First-principles data

We ran r2SCAN+rVV10 on Sr2AgSb in Amm2 and found that its calculated E$_{g}$ is 0.00 eV.